Computed values

PBEsol predicts that Pb3Ca2O8 in C2/m, monoclinic (remark: without LO-TO splitting) has a top zone-centre optical mode of 541 cm^-1. MACE-MPA-0 (machine-learned potential) predicts that Sn2CaAs in P4/mmm, tetragonal has an incompressibility of 45 GPa.